Relaxed structures from a DFT study of Pt(CH2CHCH2)2 adsorbed on Si-terminated PtSi(011) (axes b < a < c) precovered with 3.8 CH2CHCH2 per nm²

They can include metastable forms and reference structures, such as a clean host or a free molecule. Learned potentials proposed many of the starting structures, and made any amorphous part.

A slab (C24H40Pt49Si48), relaxed in rev-vdW-DF2 with the first 48 atoms held:
161
Lattice="13.2958 0 0 -5.9615 11.8844 0 0 0 27.5" pbc="T T F"
Si 6.135 1.099 6
Si 12.101 1.52 6
Si 1.321 4.07 6
Si 7.286 4.491 6
Si -3.494 7.041 6
Si 2.472 7.462 6
Si 4.988 10.012 6
Si -2.342 10.433 6
Pt 3.877 0.831 6.859
Pt 8.06 2.352 6.859
Pt -0.938 3.802 6.859
Pt 3.245 5.323 6.859
Pt 7.544 6.773 6.859
Pt -1.569 8.294 6.859
Pt 2.729 9.744 6.859
Pt 6.912 11.265 6.859
Pt 10.164 0.376 7.21
Pt 1.167 1.826 7.21
Pt 5.35 3.347 7.21
Pt 9.648 4.797 7.21
Pt 0.535 6.318 7.21
Pt 4.834 7.768 7.21
Pt -4.279 9.289 7.21
Pt 0.019 10.739 7.21
Si 7.906 0.108 8.069
Si 10.422 2.658 8.069
Si 3.091 3.079 8.069
Si 5.607 5.629 8.069
Si -1.723 6.051 8.069
Si 0.793 8.601 8.069
Si 6.758 9.022 8.069
Si -4.021 11.572 8.069
Si 4.608 0.151 9.099
Si 7.124 2.701 9.099
Si -0.206 3.122 9.099
Si 2.31 5.672 9.099
Si 8.275 6.093 9.099
Si -2.505 8.643 9.099
Si 3.461 9.065 9.099
Si 5.977 11.615 9.099
Pt 0.567 0.984 9.958
Pt 4.866 2.433 9.958
Pt 9.049 3.955 9.958
Pt 0.051 5.405 9.958
Pt 4.234 6.926 9.958
Pt 8.533 8.376 9.958
Pt -0.58 9.897 9.958
Pt 3.719 11.347 9.958
Pt 6.933 0.476 10.258
Pt 11.184 1.959 10.264
Pt 2.132 3.45 10.28
Pt 6.359 4.918 10.264
Pt -2.694 6.413 10.277
Pt 1.552 7.9 10.26
Pt 5.799 9.373 10.265
Pt -3.264 10.866 10.271
Si 2.85 1.299 11.076
Si 8.938 1.647 11.06
Si -1.966 4.269 11.092
Si 4.143 4.61 11.115
Si 6.524 7.215 11.106
Si -0.697 7.59 11.08
Si 1.697 10.216 11.065
Si 7.788 10.555 11.075
Si -0.443 1.201 12.291
Si 5.498 1.666 12.296
Si 8.035 4.178 12.293
Si 0.691 4.595 12.297
Si 3.224 7.123 12.27
Si 9.151 7.546 12.301
Si -1.61 10.112 12.291
Si 4.351 10.525 12.283
Pt 10.509 0.95 13.039
Pt 0.866 6.915 13.025
Pt 0.37 11.319 13.035
Pt 7.815 1.87 13.128
Pt 1.528 2.39 13.077
Pt 5.7 3.971 13.105
Pt 10.015 5.352 13.092
Pt 5.178 8.326 13.053
Pt 2.4 9.313 13.14
Pt -3.956 9.861 13.074
Pt 6.655 10.797 13.147
Pt 3.559 0.409 13.161
Pt -1.251 3.377 13.182
Pt 2.992 4.863 13.17
Pt 7.218 6.369 13.218
Pt -1.834 7.829 13.163
Si 1.289 0.138 14.122
Si 3.782 2.729 14.1
Si 9.778 3.07 14.121
Si -1.002 5.709 14.129
Si 7.413 8.664 14.112
Si 0.125 9.083 14.098
Si 2.629 11.6 14.098
Si 4.862 6.152 14.343
H 3.149 7.541 15.381
H 6.417 2.256 15.716
Pt 6.563 5.074 15.69
H 8.908 6.593 15.842
C 4.262 2.599 15.93
C 3.855 6.84 15.866
C 0.937 0.209 16.011
H -0.382 1.957 16.032
C 9.355 3.158 15.995
C -0.6 5.529 16
C 7.544 8.298 15.975
C -0.096 9.235 15.984
H 4.413 9.886 16.034
C 2.975 11.552 15.978
H 9.658 0.493 16.104
H 8.995 4.199 16.114
H -0.336 4.464 16.129
H 8.485 2.51 16.176
C 5.699 2.932 16.196
H 2.375 5.252 16.159
H 0.316 6.101 16.22
H -2.267 9.546 16.19
H 7.47 11.351 16.179
H 4.077 1.56 16.255
C 7.932 6.872 16.255
H -0.127 8.188 16.327
H 6.567 8.546 16.427
H 8.293 8.966 16.44
H 0.836 9.678 16.368
C 0.51 1.543 16.515
H 3.586 3.255 16.5
H 4.558 7.434 16.472
C -1.294 9.963 16.48
H -4.117 11.732 16.524
H 2.045 11.846 16.5
H -2.712 5.546 16.636
C 3.558 10.317 16.572
C 3.109 5.866 16.698
H 11.412 3.323 16.782
C -1.725 5.94 16.892
C 10.447 2.846 16.962
C -1.251 11.058 17.25
C 6.123 3.664 17.31
C 7.455 6.145 17.359
C 1.115 2.24 17.484
H -2.16 11.535 17.618
H -0.302 11.507 17.557
C 3.125 9.74 17.698
H 0.737 3.212 17.809
H 7.092 3.446 17.766
H 8.116 5.439 17.87
H 2.003 1.86 17.995
C 10.333 2.037 18.022
H 5.375 4.106 17.975
C 3.242 5.703 18.02
H 6.676 6.58 17.993
C -1.627 6.747 17.953
H 3.59 8.84 18.101
H 9.397 1.528 18.262
H -0.672 7.173 18.271
H 2.279 10.147 18.259
H -2.506 7.006 18.548
H 2.635 4.982 18.572
H 3.958 6.293 18.6
H 11.182 1.853 18.682

A slab (C24H40Pt49Si48), relaxed in rev-vdW-DF2 with the first 48 atoms held:
161
Lattice="13.2958 0 0 -5.9615 11.8844 0 0 0 27.5" pbc="T T F"
Si 6.135 1.099 6
Si 12.101 1.52 6
Si 1.321 4.07 6
Si 7.286 4.491 6
Si -3.494 7.041 6
Si 2.472 7.462 6
Si 4.988 10.012 6
Si -2.342 10.433 6
Pt 3.877 0.831 6.859
Pt 8.06 2.352 6.859
Pt -0.938 3.802 6.859
Pt 3.245 5.323 6.859
Pt 7.544 6.773 6.859
Pt -1.569 8.294 6.859
Pt 2.729 9.744 6.859
Pt 6.912 11.265 6.859
Pt 10.164 0.376 7.21
Pt 1.167 1.826 7.21
Pt 5.35 3.347 7.21
Pt 9.648 4.797 7.21
Pt 0.535 6.318 7.21
Pt 4.834 7.768 7.21
Pt -4.279 9.289 7.21
Pt 0.019 10.739 7.21
Si 7.906 0.108 8.069
Si 10.422 2.658 8.069
Si 3.091 3.079 8.069
Si 5.607 5.629 8.069
Si -1.723 6.051 8.069
Si 0.793 8.601 8.069
Si 6.758 9.022 8.069
Si -4.021 11.572 8.069
Si 4.608 0.151 9.099
Si 7.124 2.701 9.099
Si -0.206 3.122 9.099
Si 2.31 5.672 9.099
Si 8.275 6.093 9.099
Si -2.505 8.643 9.099
Si 3.461 9.065 9.099
Si 5.977 11.615 9.099
Pt 0.567 0.984 9.958
Pt 4.866 2.433 9.958
Pt 9.049 3.955 9.958
Pt 0.051 5.405 9.958
Pt 4.234 6.926 9.958
Pt 8.533 8.376 9.958
Pt -0.58 9.897 9.958
Pt 3.719 11.347 9.958
Pt 6.934 0.481 10.267
Pt 11.175 1.954 10.271
Pt 2.137 3.452 10.282
Pt 6.36 4.917 10.267
Pt -2.693 6.423 10.261
Pt 1.547 7.895 10.264
Pt 5.801 9.375 10.263
Pt -3.261 10.865 10.27
Si 2.856 1.298 11.076
Si 8.933 1.646 11.081
Si -1.963 4.273 11.066
Si 4.146 4.609 11.126
Si 6.521 7.215 11.104
Si -0.697 7.589 11.087
Si 1.692 10.218 11.059
Si 7.792 10.554 11.075
Si -0.438 1.192 12.281
Si 5.521 1.666 12.309
Si 8.027 4.173 12.293
Si 0.698 4.595 12.292
Si 3.217 7.123 12.263
Si 9.146 7.557 12.299
Si -1.598 10.117 12.296
Si 4.352 10.529 12.279
Pt 10.024 5.367 13.024
Pt 5.177 8.331 13.043
Pt 10.515 0.944 13.082
Pt 1.539 2.392 13.069
Pt -1.244 3.362 13.134
Pt 5.696 3.966 13.114
Pt 0.853 6.9 13.053
Pt 2.393 9.299 13.118
Pt -3.95 9.866 13.076
Pt 6.661 10.799 13.146
Pt 0.388 11.322 13.061
Pt 3.572 0.411 13.161
Pt 7.839 1.87 13.176
Pt 2.994 4.875 13.186
Pt 7.207 6.368 13.213
Pt -1.83 7.834 13.173
Si 1.292 0.149 14.115
Si 3.781 2.734 14.105
Si 9.801 3.115 14.103
Si -1.028 5.682 14.125
Si 7.413 8.662 14.104
Si 0.122 9.085 14.108
Si 2.669 11.572 14.113
Si 4.833 6.192 14.361
H 3.076 7.57 15.333
Pt 6.508 5.094 15.699
H 6.388 2.271 15.78
H 8.358 3.955 15.781
H 8.88 6.554 15.822
C 4.225 2.605 15.946
C 9.414 3.602 15.908
C 3.82 6.943 15.86
C 0.937 0.222 16.001
H -1.071 4.191 16.037
C -0.713 5.235 15.971
C 7.556 8.297 15.963
C -0.144 9.226 15.991
C 2.981 11.164 15.966
H -0.547 1.849 16.055
H 10.009 4.502 16.116
H 0.377 5.192 16.123
H -2.319 9.572 16.117
H 2.661 10.125 16.138
H 10.857 0.375 16.186
C 5.654 2.945 16.239
C 7.921 6.867 16.25
H 7.551 11.287 16.172
H 4.037 1.566 16.27
H 2.427 5.305 16.253
H -0.19 8.176 16.325
H 4.501 7.61 16.414
H 6.585 8.566 16.414
H 8.317 8.958 16.419
H 0.764 9.669 16.426
C 0.39 1.51 16.514
H 3.534 3.26 16.5
C -1.352 9.957 16.465
C 4.363 11.356 16.5
H -4.083 11.839 16.51
H 2.258 11.808 16.505
C 3.135 5.979 16.753
H -2.435 6.297 16.88
H 8.847 1.762 16.964
C 9.509 2.631 17.021
C -1.371 6.068 17.021
C 6.056 3.701 17.343
C -1.32 11.019 17.279
C 7.439 6.159 17.362
C 4.958 10.514 17.351
C 0.952 2.254 17.474
H -0.375 11.436 17.639
H -2.234 11.498 17.633
H 4.455 9.608 17.703
H 5.954 10.716 17.749
H 0.494 3.184 17.815
H 7.021 3.495 17.814
H 8.083 5.431 17.862
H 1.882 1.95 17.961
H 5.298 4.157 17.987
H 6.674 6.615 17.999
C 10.326 2.751 18.076
C 3.301 5.878 18.078
C -0.762 6.544 18.113
H 10.996 3.608 18.187
H 0.303 6.37 18.294
H 3.995 6.527 18.619
H 2.746 5.146 18.669
H -1.301 7.147 18.845
H 10.357 1.991 18.857

A slab (C24H40Pt49Si48), relaxed in rev-vdW-DF2 with the first 48 atoms held:
161
Lattice="13.2958 0 0 -5.9615 11.8844 0 0 0 27.5" pbc="T T F"
Si 6.135 1.099 6
Si 12.101 1.52 6
Si 1.321 4.07 6
Si 7.286 4.491 6
Si -3.494 7.041 6
Si 2.472 7.462 6
Si 4.988 10.012 6
Si -2.342 10.433 6
Pt 3.877 0.831 6.859
Pt 8.06 2.352 6.859
Pt -0.938 3.802 6.859
Pt 3.245 5.323 6.859
Pt 7.544 6.773 6.859
Pt -1.569 8.294 6.859
Pt 2.729 9.744 6.859
Pt 6.912 11.265 6.859
Pt 10.164 0.376 7.21
Pt 1.167 1.826 7.21
Pt 5.35 3.347 7.21
Pt 9.648 4.797 7.21
Pt 0.535 6.318 7.21
Pt 4.834 7.768 7.21
Pt -4.279 9.289 7.21
Pt 0.019 10.739 7.21
Si 7.906 0.108 8.069
Si 10.422 2.658 8.069
Si 3.091 3.079 8.069
Si 5.607 5.629 8.069
Si -1.723 6.051 8.069
Si 0.793 8.601 8.069
Si 6.758 9.022 8.069
Si -4.021 11.572 8.069
Si 4.608 0.151 9.099
Si 7.124 2.701 9.099
Si -0.206 3.122 9.099
Si 2.31 5.672 9.099
Si 8.275 6.093 9.099
Si -2.505 8.643 9.099
Si 3.461 9.065 9.099
Si 5.977 11.615 9.099
Pt 0.567 0.984 9.958
Pt 4.866 2.433 9.958
Pt 9.049 3.955 9.958
Pt 0.051 5.405 9.958
Pt 4.234 6.926 9.958
Pt 8.533 8.376 9.958
Pt -0.58 9.897 9.958
Pt 3.719 11.347 9.958
Pt 6.936 0.46 10.246
Pt 11.179 1.963 10.259
Pt 2.125 3.435 10.253
Pt 6.364 4.935 10.251
Pt -2.691 6.412 10.28
Pt 1.551 7.897 10.256
Pt 5.788 9.379 10.278
Pt -3.264 10.867 10.255
Si 2.867 1.282 11.091
Si 8.923 1.651 11.078
Si -1.963 4.269 11.085
Si 4.107 4.63 11.091
Si 6.517 7.238 11.081
Si -0.691 7.585 11.09
Si 1.725 10.192 11.086
Si 7.793 10.549 11.082
Si -0.444 1.16 12.286
Si 5.522 1.598 12.272
Si 8.07 4.144 12.29
Si 0.693 4.601 12.291
Si 3.238 7.117 12.316
Si 9.194 7.562 12.296
Si -1.602 10.086 12.302
Si 4.387 10.502 12.278
Pt 10.524 0.946 13.007
Pt 1.528 2.365 12.99
Pt 5.713 3.925 12.98
Pt 0.893 6.921 13.038
Pt -3.929 9.877 13.047
Pt 0.401 11.269 12.969
Pt 10.03 5.35 13.102
Pt 7.265 6.332 13.147
Pt 5.214 8.299 13.106
Pt 3.58 0.398 13.204
Pt 7.804 1.848 13.199
Pt -1.232 3.362 13.158
Pt 2.972 4.816 13.212
Pt -1.811 7.804 13.182
Pt 2.453 9.312 13.211
Pt 6.67 10.755 13.168
Si 1.285 0.147 14.107
Si 3.841 2.693 14.07
Si 9.809 3.085 14.093
Si -0.989 5.681 14.12
Si 5.01 6.035 14.093
Si 7.483 8.631 14.134
Si 0.155 9.068 14.111
Si 2.692 11.61 14.081
C 7.992 1.739 15.518
C 3.211 4.678 15.537
H 6.947 1.9 15.805
C 8.928 2.905 15.79
H 2.174 4.87 15.829
C 4.179 5.811 15.797
C 8.53 0.36 15.867
H 12.048 0.615 15.892
C 3.698 3.278 15.874
H 8.361 3.838 15.944
C 0.931 0.295 15.987
H -0.216 4.375 16.049
C -0.597 5.41 15.983
H 8.751 6.402 15.992
H 3.642 6.748 16.009
C 7.867 8.414 16.005
C -0.144 9.312 15.993
H -4.465 8.933 16.156
H -2.293 9.735 16.155
H 0.219 6.094 16.273
H 3.375 9.302 16.332
C -1.304 10.18 16.322
H -5.058 11.132 16.337
H 9.492 0.385 16.401
C -0.33 0.999 16.357
H 2.929 2.692 16.402
H 4.637 3.257 16.448
H -0.291 8.296 16.394
H 0.794 9.713 16.413
H 1.802 0.776 16.461
C 7.97 7.002 16.473
H 1.864 11.644 16.465
H 10.634 4.962 16.602
H 4.895 5.616 16.611
H 7.087 8.962 16.563
H 9.602 2.741 16.65
C -1.226 11.449 16.744
C -1.8 5.596 16.843
H 5.696 0.062 16.897
H 3.84 0.152 16.952
C -0.409 2.048 17.182
H 5.177 10.679 17.31
H 11.932 2.519 17.421
C 7.203 6.452 17.422
C 3.718 9.079 17.352
H 0.48 2.47 17.662
H 7.333 5.412 17.728
H 2.088 7.692 17.709
C -1.918 6.476 17.843
H 6.423 7.027 17.929
C 4.718 9.904 17.927
H -1.092 7.13 18.136
C 2.945 8.195 18.163
H -2.847 6.57 18.408
H 8.034 0.916 18.746
H 5.33 9.544 18.759
Pt 2.767 10.231 18.879
H 3.414 7.652 18.988
H 0.191 10.884 19.107
C 8.543 0.415 19.575
C 0.87 10.54 19.892
H 9.407 0.942 19.98
C 1.872 11.405 20.417
H 0.468 9.762 20.542
H 2.281 11.19 21.41

A slab (C18H30Pt48Si48), relaxed in rev-vdW-DF2 with the first 48 atoms held:
144
Lattice="13.2958 0 0 -5.9615 11.8844 0 0 0 27.5" pbc="T T F"
Si 6.135 1.099 6
Si 12.101 1.52 6
Si 1.321 4.07 6
Si 7.286 4.491 6
Si -3.494 7.041 6
Si 2.472 7.462 6
Si 4.988 10.012 6
Si -2.342 10.433 6
Pt 3.877 0.831 6.859
Pt 8.06 2.352 6.859
Pt -0.938 3.802 6.859
Pt 3.245 5.323 6.859
Pt 7.544 6.773 6.859
Pt -1.569 8.294 6.859
Pt 2.729 9.744 6.859
Pt 6.912 11.265 6.859
Pt 10.164 0.376 7.21
Pt 1.167 1.826 7.21
Pt 5.35 3.347 7.21
Pt 9.648 4.797 7.21
Pt 0.535 6.318 7.21
Pt 4.834 7.768 7.21
Pt -4.279 9.289 7.21
Pt 0.019 10.739 7.21
Si 7.906 0.108 8.069
Si 10.422 2.658 8.069
Si 3.091 3.079 8.069
Si 5.607 5.629 8.069
Si -1.723 6.051 8.069
Si 0.793 8.601 8.069
Si 6.758 9.022 8.069
Si -4.021 11.572 8.069
Si 4.608 0.151 9.099
Si 7.124 2.701 9.099
Si -0.206 3.122 9.099
Si 2.31 5.672 9.099
Si 8.275 6.093 9.099
Si -2.505 8.643 9.099
Si 3.461 9.065 9.099
Si 5.977 11.615 9.099
Pt 0.567 0.984 9.958
Pt 4.866 2.433 9.958
Pt 9.049 3.955 9.958
Pt 0.051 5.405 9.958
Pt 4.234 6.926 9.958
Pt 8.533 8.376 9.958
Pt -0.58 9.897 9.958
Pt 3.719 11.347 9.958
Pt 6.936 0.479 10.26
Pt 11.178 1.965 10.271
Pt 2.131 3.44 10.263
Pt 6.367 4.931 10.265
Pt -2.691 6.417 10.274
Pt 1.546 7.905 10.262
Pt 5.795 9.381 10.256
Pt -3.263 10.872 10.264
Si 2.851 1.294 11.121
Si 8.934 1.649 11.074
Si -1.97 4.276 11.095
Si 4.131 4.602 11.089
Si 6.521 7.238 11.114
Si -0.7 7.593 11.083
Si 1.699 10.218 11.072
Si 7.796 10.542 11.09
Si -0.472 1.213 12.29
Si 5.498 1.646 12.284
Si 8.032 4.188 12.307
Si 0.662 4.612 12.301
Si 3.204 7.14 12.279
Si 9.168 7.585 12.287
Si -1.615 10.14 12.303
Si 4.344 10.553 12.291
Pt 1.5 2.41 13.026
Pt 0.864 6.922 13.047
Pt 5.18 8.346 13.021
Pt 0.384 11.32 13.026
Pt 10.493 0.969 13.066
Pt 7.811 1.885 13.145
Pt 5.7 3.949 13.089
Pt 10.008 5.38 13.083
Pt -3.939 9.893 13.095
Pt 3.568 0.435 13.233
Pt -1.286 3.393 13.193
Pt 2.987 4.848 13.153
Pt 7.243 6.367 13.219
Pt -1.824 7.847 13.163
Pt 2.399 9.321 13.152
Pt 6.657 10.792 13.154
Si 1.28 0.161 14.119
Si 3.789 2.72 14.142
Si -1.022 5.719 14.138
Si 4.951 6.1 14.107
Si 0.122 9.09 14.113
Si 2.629 11.617 14.119
Si 9.733 3.121 14.15
Si 7.461 8.644 14.159
H 4.599 9.946 15.909
C 0.912 0.272 16.004
C 9.217 3.34 15.997
C -0.592 5.507 15.997
C 4.617 6.303 15.986
C -0.149 9.338 15.988
C 3.016 11.482 15.986
H -0.188 2.162 16.099
H -0.436 4.421 16.126
H 8.98 4.419 16.065
H 3.807 7.045 16.07
H 9.632 0.468 16.169
H 8.27 2.799 16.163
H 0.385 5.984 16.185
H -2.282 9.818 16.224
H 7.341 11.545 16.159
C -1.277 10.244 16.335
H 5.544 6.744 16.391
H -0.312 8.333 16.403
H 0.813 9.718 16.364
C 0.708 1.663 16.487
C 3.699 10.244 16.462
H -4.211 11.657 16.517
H 2.081 11.66 16.545
H 3.218 4.718 16.601
C 4.272 5.017 16.649
H -2.685 5.812 16.663
C -1.145 11.523 16.707
H 5.797 0.114 16.794
H 3.952 0.266 16.92
H 11.252 3.365 16.855
C -1.644 6.024 16.928
C 10.253 2.946 16.996
C 5.152 4.189 17.229
C 1.527 2.33 17.309
H 6.217 4.432 17.279
C 3.308 9.514 17.512
H 1.313 3.356 17.616
H 2.427 1.869 17.722
H 4.835 3.244 17.673
H 3.867 8.636 17.837
C 10.057 2.133 18.039
C -1.402 6.729 18.038
H 2.424 9.78 18.098
H 9.081 1.687 18.247
H -0.384 6.974 18.352
H 10.869 1.892 18.727
H -2.214 7.081 18.675
